## Dy2Pt9Ge3 (C2/c)
r²SCAN results
resistivity times mean free path along worst axis: 60.9 ×10⁻¹⁶ Ω m²

## Pd3NiSe6 (R3)
r²SCAN results
resistivity times mean free path along worst axis: 28.3 ×10⁻¹⁶ Ω m²

## NiTi2Zr (Cmcm)
r²SCAN results
resistivity times mean free path along worst axis: 25.7 ×10⁻¹⁶ Ω m²

## Pd2Ca2Si (C2/c)
r²SCAN results
resistivity times mean free path along worst axis: 42.1 ×10⁻¹⁶ Ω m²

## Ga3PtSc2YGe2 (Amm2)
r²SCAN results
resistivity times mean free path along worst axis: 23.8 ×10⁻¹⁶ Ω m²

## ordered Mg0.5Zn2.5Zr2 (P4/mmm)
r²SCAN results
resistivity times mean free path along worst axis: 63.9 ×10⁻¹⁶ Ω m²

## Pt3Rh2Co (P21/m)
r²SCAN results
resistivity times mean free path along worst axis: 10.8 ×10⁻¹⁶ Ω m²
spin polarisation of current: 7 %

## SnGa2ZnSr (Imm2)
r²SCAN results
resistivity times mean free path along worst axis: 64.1 ×10⁻¹⁶ Ω m²

## YPtAl3 (Pnma)
r²SCAN results
resistivity times mean free path along worst axis: 45.7 ×10⁻¹⁶ Ω m²

## Cu3Sn (R-3m)
r²SCAN results
resistivity times mean free path along worst axis: 15.4 ×10⁻¹⁶ Ω m²

## NiSr3 (Pnma)
r²SCAN results
resistivity times mean free path along worst axis: 69.6 ×10⁻¹⁶ Ω m²

## GaAu8Ag4 (Pmm2)
r²SCAN results
resistivity times mean free path along worst axis: 20.2 ×10⁻¹⁶ Ω m²

## Ga2PtIrCa (P4/nmm)
r²SCAN results
resistivity times mean free path along worst axis: 29.7 ×10⁻¹⁶ Ω m²

## Y2TaIr4Ge3 (P-4m2)
r²SCAN results
resistivity times mean free path along worst axis: 68.6 ×10⁻¹⁶ Ω m²

## SnPt2 (Pnma)
r²SCAN results
resistivity times mean free path along worst axis: 19.6 ×10⁻¹⁶ Ω m²

## Cu2CrF6 (Pnnm)
r2SCAN+U results
resistivity times mean free path along worst axis: 716 ×10⁻¹⁶ Ω m²
spin polarisation of current: 100 %